We ran DD-r2SCANH on Sn2SeSO10 (space group C2) (at 3 GPa) and found that its calculated direct gap Eg,dir is 6.180 eV.
We ran r2SCAN on stannite Cu₂ZnSiTe₄ (space group I4̄2m, no. 121) (biaxially strained by +3% in the (110) plane, cell otherwise fixed) and found that its calculated direct gap Eg,dir is 0.310 eV. In experiments on unstrained Cu2ZnSiTe4 (stannite, I-42m), the band gap is 1.47 eV (300 K, direct).
When Cu₂SnTe₃ (space group Cc, no. 9) (uniaxial strain ∥ [001]: -3%) is calculated with HSE06 (remark: doubtful), the calculated direct gap Eg,dir is 0.243 eV.
When MgGa₂HfO₆ (space group R3, no. 146) is calculated with r2SCAN0, the calculated direct gap Eg,dir is 6.667 eV and the median of the optical transition energies is 12.88 eV.
When CuNbS₃ (space group C2/m, no. 12) is calculated with HSE06, the calculated direct gap Eg,dir is 0.948 eV.
We ran HSE06 on Sn3Br4I2 (space group P-3m1) (+1% biaxial strain in the (0001) plane) and found that its calculated direct gap Eg,dir is 2.629 eV.
We ran TM on Pb3CdSe4 (space group I4/mmm) and found that its calculated direct gap Eg,dir is 0.299 eV.
When SiC₂N₄ (space group Pn3̄m, no. 224) ((111)-plane biaxial strain: +1.2%) is calculated with GW (G₀W₀@HSE06) (remark: doubtful: the step to a band edge, which was taken from another method's bands, may not hold here), the calculated direct gap Eg,dir is 6.810 eV.